First-principles data

- Pr2Mn3CoSi4 (P-4m2): r2SCAN density 5.89 g/cm³, energy above competing phases 8 meV/atom, states at Fermi level 0.33 per eV per atom
- BaSrO2 (Fd-3m): r2SCAN volume 19 Å³/atom
- CaBeSbH(11-22) (P3m1): r2SCAN surface energy 0.8 J/m2
- Y2MoO6 (P212121): r2SCAN density 5.30 g/cm³, energy above competing phases 37 meV/atom, cohesive energy 6.61 eV/atom
- Ba2Ca2Sb2O (I4/mmm): r²SCAN+rVV10 bulk modulus 45 GPa
- Mg(BF4)F (C2/c): r²SCAN+rVV10 energy of formation -3.4 eV/atom
- HfAg (P4/nmm): optB86b-vdW net moment 0.0 μB/atom
- InTaSe2 (P-6m2): r2SCAN volume 24 Å³/atom
- YFeO3 (R-3c): r2SCAN net moment 0.0 μB/atom
- ZrTiZnN (Cmcm): r²SCAN+DMFT at 600 K with a fixed double counting, paramagnetic paramagnet's gap by DMFT 0.0 eV, mass enhancement by DMFT 1.07
- La3CuSiS7(10-11) (P63): r2SCAN surface energy 0.8 J/m2
- Li4Ni3Ti3Nb2O16 (Cm): r²SCAN+U bulk modulus 137 GPa
- Fe3Pd8(113) (C2/m): r2SCAN work function 4.8 eV
- MgTiNi (P4/nmm): r2SCAN energy of formation -0.2 eV/atom
- Th4Pd15Cd (P4/mmm): r2SCAN energy of formation -0.8 eV/atom
- CaAl2S4 (Fddd): diffusion Monte Carlo on cohesion (with LDA's fixed nodes) cohesive energy by diffusion Monte Carlo 4.604 eV per atom
- CeSiO4 (I41/amd), gap: HSE06, wavelength: 589, thickness: 500: an independent-particle absorption spectrum (r²SCAN, shifted to HSE06's gap) calculated height of the onset of absorption above the band gap 0.06 eV, refractive index at 589 nm 2.19, birefringence at 589 nm 0.046
- Sb8S3 (R-3m), (01-18) surface: r²SCAN+rVV10 (remark: perhaps lowered by a distortion) surface energy 0.5 J/m2
- KBi2CuS4 (Cmc21): r2SCAN shear modulus 20 GPa, Young's modulus 49 GPa
- Ca3P14 (P21/c): diffusion Monte Carlo on cohesion (with LDA's fixed nodes) cohesive energy by diffusion Monte Carlo 3.55 eV per atom
- ThBi (Fm-3m): r2SCAN net moment 0.0 μB/atom
- ErVO4 (I41/amd): HSE06 (remark: 4f levels left out) calculated band gap 4.5 eV
- KNi2S2 (I4/mmm): r2SCAN (remark: the magnetic order is undecided) largest atomic moment 1.10 μB, magnetisation 0.36 T, size of the spin polarisation at Fermi level 39 %, lead of parallel spins over the best other order 0.0 meV per magnetic atom
- Cu2CdSiS4 (Pmn21), light: 520, lifetime: 1, gap: G0W0, bands: semilocal: AMSET (on r²SCAN's bands) mobility of electrons in the cell 213.1 cm²/(V s), mobility of holes in the cell 21.3 cm²/(V s)
- Ta4GaC3 (P63/mmc): r2SCAN energy of formation -0.7 eV/atom
- Ti3GeN(150) (Cmcm): r2SCAN surface energy 2.1 J/m2
- Cr2B (I4/mcm): r²SCAN+DMFT at 600 K with a fixed double counting, paramagnetic paramagnet's gap by DMFT 0.0 eV, mass enhancement by DMFT 1.25, instantaneous local moment by DMFT 1.884 μB; vs experimental value: band gap = 0 eV (tetragonal, metallic, no gap)
- Zr(SeO3)2 (P21/c): r2SCAN density 3.25 g/cm³, cohesive energy 4.84 eV/atom; vs experimental value: Zr(SeO3)2 (phase not stated): density = 4.3 g/cm³
- Ac3SnI3 (I4132): r²SCAN+rVV10 energy of formation -1.4 eV/atom
- Ti5CuBi3 (P63/mcm): r2SCAN energy of formation -0.2 eV/atom
- NaAlS2 (I-42d): HSE06 calculated least direct gap 4.78 eV
- La2Te2S (Cmc21): HSE06 volume 33 Å³/atom